Calculated properties

Formula & Space group & Case & Theory & Remark & Result \\
\hline
CaK2Se2 & P-3m1, trigonal & (10-10)-plane biaxial strain: -0.8% & HSE06 & - & computed band gap 3.0 eV \\
AlCa2NbO6 & Fm-3m, cubic & in the Sr2AlNbO6 lattice & r2SCAN & - & shear modulus (Hill average) 99.33 GPa; Young's modulus (Hill average) 245.9 GPa; elastic constant C11 279.2 GPa; elastic constant C12 94.81 GPa; elastic constant C44 104.4 GPa \\
Gd2InPd6 & P-3m1, trigonal & ε_[0001] = +1.5%, uniaxial & r2SCAN & - & net moment 1.6 μB per atom \\
Al5AsGaP5 & P1, triclinic & - & r2SCAN+D4+SOC & - & volume 21 Å³ per atom \\
NaC9H7O7 & P-1, triclinic & ε_[001] = -0.5%, uniaxial & DD-r2SCANH & - & computed band gap 6.2 eV \\
Cs2PSbZn2 & P-6m2, hexagonal & 50% unlike-species pairs, P-6m2 ordering & HSE06 & - & computed band gap 0.8 eV \\
NbSe3Te3Ti2 & P3m1, trigonal & - & HSE06 & - & computed band gap 0.0 eV \\
Ga3In2P4Sb & Cm, monoclinic & - & r2SCAN & - & hole mass (harmonic mean over directions) 0.167 m_e \\
ordered Ag4Al1.5Ga1.5 & Pm, monoclinic & 67% unlike-species pairs, Pm ordering & LDA & - & computed band gap 0.0 eV \\
CoMn2Si & I4/mmm, tetragonal & - & SevenNet-l3i5 (machine-learned potential) & - & elastic constant C44 161.0 GPa; Poisson's ratio (Hill average) 0.318; longitudinal speed of sound in a polycrystal 5.994 km/s; transverse speed of sound in a polycrystal 3.098 km/s; elastic Debye temperature 461.4 K \\
Cl2Ge2O2Zn & C2/m, monoclinic & - & HSE06 & - & computed smallest direct gap 3.576 eV \\
Cs2MgIBr3 & Immm & at 1.5 GPa & SCAN0 & - & computed smallest direct gap 5.995 eV; median energy of the optical transitions 10.51 eV \\
CuCo2Ni & I-4m2 & - & LDA & - & volume 10 Å³ per atom \\
GeKO & I4/mmm, tetragonal & - & MVS & - & computed band gap 0.0 eV \\
Ba2UNiO6 & Fm-3m & - & MACE-MPA-0 (machine-learned potential) & - & volume 15 Å³ per atom \\
Al3Eu3Ge2SiZn6 & C2, monoclinic & - & PET-OMat-S (machine-learned potential) & - & volume 20 Å³ per atom \\
Hg2Cd3S4Te & R3m & +2.25% biaxial strain in the (10-10) plane & SOGGA & - & energy relative to the unstrained cell 5.399 meV/atom; mean in-plane stress, positive in tension 1.613 GPa \\
indium bismuthide (InBi) & P4/mmm, tetragonal & at 1 gigapascals & TASK & - & computed band gap 0.0 eV \\
C12H16CdN2S8 & C2/m, monoclinic & (010)-plane biaxial strain: -1.6% & rVV10 & - & energy relative to the unstrained cell 0.629 meV/atom; mean in-plane stress, positive in tension -0.458 GPa \\
Sc5SiTe4 & I4/m, tetragonal & - & OFR2 & doubtful: it includes the strain energy of another functional's geometry & energy of formation -1.2 eV per atom \\
Ge2SrTe3 & P-3m1, trigonal & - & PBEsol & - & lowest optical phonon at the zone centre (negative if imaginary) 31.09 cm⁻¹ \\
Al5As3In2P4 & R3m, rhombohedral & - & PBEsol & - & hole mass (harmonic mean over directions) 0.242 m_e \\
RePt2SSe5 & P3m1 & - & r2SCAN+rVV10 & doubtful & volume 21 Å³ per atom \\
In2IrMg4Pt & P-6m2, hexagonal & - & r2SCAN & - & bulk modulus 92 GPa \\
Bi2ClIS2 & P3m1, trigonal & - & HSE06+D3 & - & volume 31 Å³ per atom \\
MoReTa2 & Fm-3m, cubic & - & LDA & - & energy of formation -0.3 eV per atom \\
CsHSe & P21/m, monoclinic & - & SCAN & - & hole mass (harmonic mean over directions) 1.058 m_e \\
Al4Co3Fe & P4/mmm, tetragonal & - & PBEsol & - & density of states within about 0.2 eV of the Fermi level 0.522 states/eV per atom; spin polarisation near the Fermi level -33.03 %; largest spin moment on one atom 0.339 μB \\
CoPtSi2Zr2 & C2/m, monoclinic & - & LDA (VWN) & - & density of states within about 0.2 eV of the Fermi level 0.503 states/eV per atom \\
ZrO2 & Pca21 & -1.5% biaxial strain in the (010) plane & PBEsol & - & hole mass (harmonic mean over directions) 1.862 m_e; energy relative to the unstrained cell 6.548 meV/atom; mean in-plane stress, positive in tension -5.928 GPa \\
O8TiW2 & P-3m1, trigonal & - & MACE-MPA-0+D3(BJ) (machine-learned potential) & without LO-TO splitting & top optical phonon 1005 cm⁻¹ \\
HfIn5Rh & P4/mmm, tetragonal & - & HSE06 & - & energy of formation -0.3 eV per atom \\